Computed values

| compound | case | method | remark | result |
|---|---|---|---|---|
| a-SiO2 slab with 4.1 surface OH per nm² | RuO4 adsorbed on a full inhibitor layer of 1,2,4-triazole (bound by triazole + OH* → C2H2N3* + H2O; 3.4 per nm²), 1.45 nm² periodic slab, gas held at 10 Pa | transition-state theory on rev-vdW-DF2//r2SCAN+rVV10 | not checked against measurements; one patch of a glass that a learned potential made; the slab has a lower form; with estimated vibrations | log10 of the equilibrium fractional coverage of the molecular (non-dissociated) precursor state at 250 °C, ignoring its reactions -8.6 |
| amorphous Si3N4 with 4.3 NH2 and 4.3 NH per nm² | H2O adsorbed on a full inhibitor layer of pivalic acid (bound by tBuCOOH + NH2* → C5H9O2* + NH3; 3.4 per nm²), 1.16 nm² cell, gas at 10 Pa | transition-state theory on rev-vdW-DF2//r2SCAN+rVV10 | r2SCAN+rVV10 missed its lab check on layers' densities and losses; one patch of a glass that a learned potential made; the slab has a lower form | log10 of the equilibrium fractional coverage of the molecular (non-dissociated) precursor state at 250 °C, ignoring its reactions -9.2 |
| pristine W(110) | WCl5 adsorbed on a full inhibitor layer of acetylacetone (enol) (bound by Hacac → C5H7O2* + ½ H2; 2.7 per nm²), less one molecule per cell,, 1.48 nm² periodic slab, gas held at 10 Pa | transition-state theory on rev-vdW-DF2//r2SCAN+rVV10 | not checked against measurements; with estimated vibrations | log10 of the equilibrium fractional coverage of the molecular (non-dissociated) precursor state at 400 °C, ignoring its reactions 0.0 |